Relaxed structures from a DFT study of CCCO adsorbed on Rh(100)

They can include metastable forms and reference structures, such as a clean host or a free molecule. Learned potentials proposed many of the starting structures, and made any amorphous part.

A slab (C3ORh80), relaxed in rev-vdW-DF2 with the first 48 atoms held:
84
Lattice="10.7803 0 0 0 10.7803 0 0 0 25" pbc="T T F"
Rh 0 0 6
Rh 2.695 0 6
Rh 5.39 0 6
Rh 8.085 0 6
Rh 0 2.695 6
Rh 2.695 2.695 6
Rh 5.39 2.695 6
Rh 8.085 2.695 6
Rh 0 5.39 6
Rh 2.695 5.39 6
Rh 5.39 5.39 6
Rh 8.085 5.39 6
Rh 0 8.085 6
Rh 2.695 8.085 6
Rh 5.39 8.085 6
Rh 8.085 8.085 6
Rh 1.347 1.347 7.906
Rh 4.043 1.347 7.906
Rh 6.738 1.347 7.906
Rh 9.433 1.347 7.906
Rh 1.347 4.043 7.906
Rh 4.043 4.043 7.906
Rh 6.738 4.043 7.906
Rh 9.433 4.043 7.906
Rh 1.347 6.738 7.906
Rh 4.043 6.738 7.906
Rh 6.738 6.738 7.906
Rh 9.433 6.738 7.906
Rh 1.347 9.433 7.906
Rh 4.043 9.433 7.906
Rh 6.738 9.433 7.906
Rh 9.433 9.433 7.906
Rh 0 0 9.811
Rh 2.695 0 9.811
Rh 5.39 0 9.811
Rh 8.085 0 9.811
Rh 0 2.695 9.811
Rh 2.695 2.695 9.811
Rh 5.39 2.695 9.811
Rh 8.085 2.695 9.811
Rh 0 5.39 9.811
Rh 2.695 5.39 9.811
Rh 5.39 5.39 9.811
Rh 8.085 5.39 9.811
Rh 0 8.085 9.811
Rh 2.695 8.085 9.811
Rh 5.39 8.085 9.811
Rh 8.085 8.085 9.811
Rh 4.04 1.347 11.726
Rh 6.741 1.341 11.732
Rh 9.441 1.346 11.731
Rh 1.353 1.355 11.712
Rh 1.344 4.043 11.728
Rh 4.042 4.042 11.722
Rh 6.739 4.04 11.731
Rh 9.431 4.041 11.739
Rh 1.347 6.734 11.717
Rh 4.039 6.736 11.726
Rh 6.746 6.744 11.74
Rh 9.439 6.734 11.737
Rh 1.345 9.433 11.729
Rh 4.035 9.431 11.732
Rh 6.721 9.435 11.742
Rh 9.419 9.431 11.726
Rh 2.696 0.011 13.549
Rh 5.369 0.011 13.549
Rh 8.08 2.687 13.55
Rh 2.69 5.39 13.549
Rh 2.681 8.074 13.547
Rh 5.343 8.079 13.549
Rh 0.031 0.028 13.647
Rh 0.009 2.698 13.552
Rh 2.693 2.696 13.55
Rh 5.385 2.695 13.551
Rh 0.008 5.387 13.555
Rh 5.381 5.381 13.551
Rh 8.083 5.365 13.552
Rh 8.045 0.049 13.668
Rh 7.987 7.985 13.737
Rh 10.779 8.072 13.658
C 9.778 9.47 14.629
C 8.508 9.512 15.169
C 7.626 8.511 15.675
O 6.992 8.142 16.608

A slab (C3ORh80), relaxed in rev-vdW-DF2 with the first 48 atoms held:
84
Lattice="10.7803 0 0 0 10.7803 0 0 0 25" pbc="T T F"
Rh 0 0 6
Rh 2.695 0 6
Rh 5.39 0 6
Rh 8.085 0 6
Rh 0 2.695 6
Rh 2.695 2.695 6
Rh 5.39 2.695 6
Rh 8.085 2.695 6
Rh 0 5.39 6
Rh 2.695 5.39 6
Rh 5.39 5.39 6
Rh 8.085 5.39 6
Rh 0 8.085 6
Rh 2.695 8.085 6
Rh 5.39 8.085 6
Rh 8.085 8.085 6
Rh 1.347 1.347 7.906
Rh 4.043 1.347 7.906
Rh 6.738 1.347 7.906
Rh 9.433 1.347 7.906
Rh 1.347 4.043 7.906
Rh 4.043 4.043 7.906
Rh 6.738 4.043 7.906
Rh 9.433 4.043 7.906
Rh 1.347 6.738 7.906
Rh 4.043 6.738 7.906
Rh 6.738 6.738 7.906
Rh 9.433 6.738 7.906
Rh 1.347 9.433 7.906
Rh 4.043 9.433 7.906
Rh 6.738 9.433 7.906
Rh 9.433 9.433 7.906
Rh 0 0 9.811
Rh 2.695 0 9.811
Rh 5.39 0 9.811
Rh 8.085 0 9.811
Rh 0 2.695 9.811
Rh 2.695 2.695 9.811
Rh 5.39 2.695 9.811
Rh 8.085 2.695 9.811
Rh 0 5.39 9.811
Rh 2.695 5.39 9.811
Rh 5.39 5.39 9.811
Rh 8.085 5.39 9.811
Rh 0 8.085 9.811
Rh 2.695 8.085 9.811
Rh 5.39 8.085 9.811
Rh 8.085 8.085 9.811
Rh 1.338 1.348 11.735
Rh 4.024 1.348 11.732
Rh 6.729 1.348 11.711
Rh 9.434 1.348 11.73
Rh 1.346 4.042 11.731
Rh 4.05 4.034 11.738
Rh 6.742 4.046 11.732
Rh 9.435 4.047 11.719
Rh 1.347 6.738 11.726
Rh 4.043 6.738 11.732
Rh 6.737 6.738 11.739
Rh 9.43 6.738 11.73
Rh 1.346 9.434 11.731
Rh 4.05 9.441 11.738
Rh 6.742 9.429 11.732
Rh 9.435 9.429 11.719
Rh 2.672 2.701 13.549
Rh 2.672 10.774 13.549
Rh 8.093 2.708 13.646
Rh 10.773 2.704 13.552
Rh 2.692 5.393 13.555
Rh 5.387 5.398 13.553
Rh 8.092 5.391 13.554
Rh 10.776 5.391 13.552
Rh 2.692 8.083 13.555
Rh 5.387 8.077 13.553
Rh 8.092 8.084 13.554
Rh 10.776 8.085 13.552
Rh 8.093 10.767 13.646
Rh 10.772 10.771 13.552
Rh 5.338 2.737 13.659
Rh 5.338 10.739 13.659
C 6.951 1.348 14.528
C 5.726 1.348 15.218
C 5.16 1.351 16.413
O 4.604 1.353 17.436
